First-principles data

[DFT-r2SCAN] AlB2-type magnesium diboride, applied [1-100]–[11-20] shear of +3%: mean distance to the nearest neighbour = 1.999 Å, shortest distance from Mg to its first shell of neighbours = 2.475 Å, longest distance from Mg to its first shell of neighbours = 2.519 Å
[DFT-r2SCAN] AlIn3P2As2 [R3m], lattice fixed to that of Ga3AlP2As2: mean distance to the nearest neighbour = 2.376 Å, mean distance from the In site to its 4 nearest neighbours = 2.437 Å
[DFT-HSE06] SrCa2Cl6 [P-62m], lattice fixed to that of Ca2SrBr6: mean distance to the nearest neighbour = 2.973 Å, mean distance from the Cl site to its first shell of neighbours = 3.478 Å
[DFT-PBEsol] BaCa4Te5 [C2/m], -4.5% biaxial strain in the (001) plane, other dimensions held: mean distance to the nearest neighbour = 3.054 Å, shortest distance from Ba to its first shell of neighbours = 3.251 Å, longest distance from Ba to its first shell of neighbours = 3.326 Å